Computed values

* trigonal B4 N3 Sb1 (No. 156): DFT (LDA) density of states within about 0.2 eV of the Fermi level 0.118 states/eV per atom
* cubic copper (No. 225), uniaxially strained by +1.6% along [111]: DFT (LDA) density of states within about 0.2 eV of the Fermi level 0.287 states/eV per atom, mean Fermi velocity 11.19 10⁵ m/s, energy relative to the unstrained cell 1.617 meV/atom, uniaxial stress, positive in tension 3.448 GPa
* tetragonal O6 Ru1 Sn1 Sr2 (No. 123): DFT-PBE density of states within about 0.2 eV of the Fermi level 0.333 states/eV per atom, spin polarisation near the Fermi level 8.00 %
* CaCu5-type YCu5, -0.5% biaxial strain parallel to (0001): DFT-PBEsol (remark: doubtful: the average over energy may be far from the value at the Fermi level itself, and can even change the other way) density of states within about 0.2 eV of the Fermi level 0.545 states/eV per atom
* orthorhombic Al4 Nb1 Ti3 (No. 47), fixed NbTi3Si4 cell: SCAN density of states within about 0.2 eV of the Fermi level 0.671 states/eV per atom
* W2Ta3 (Fmmm), -3% uniaxial strain along [100]: r²SCAN+D3(BJ) density of states within about 0.2 eV of the Fermi level 0.823 states/eV per atom
* La2Ag4ZnPb (R-3m): DFT-r2SCAN density of states within about 0.2 eV of the Fermi level 0.381 states/eV per atom
* hexagonal Be1 Ga2 P2 S1 (No. 187): revTPSS density of states within about 0.2 eV of the Fermi level 0.148 states/eV per atom
* ZrSnSe2Te2, sheet, +1.2% uniaxial strain along a shortest lattice vector: DFT-PBE (remark: doubtful) density of states within about 0.2 eV of the Fermi level 0.296 states/eV per atom
* TiTaRuCu (F-43m), -1.6% biaxial strain in the (001) plane: DFT-PBE density of states within about 0.2 eV of the Fermi level 0.812 states/eV per atom, mean Fermi velocity 2.549 10⁵ m/s, energy relative to the unstrained cell 0.970 meV/atom, mean in-plane stress, positive in tension -0.441 GPa
* orthorhombic O6 Ru1 Sn2 Ta1 (No. 25): AM05 density of states within about 0.2 eV of the Fermi level 0.318 states/eV per atom, spin polarisation near the Fermi level -26.47 %, largest spin moment on one atom 0.542 μB
* W5Co (Cmmm): r²SCAN+rVV10 density of states within about 0.2 eV of the Fermi level 0.597 states/eV per atom, spin polarisation near the Fermi level 8.96 %, largest spin moment on one atom 1.816 μB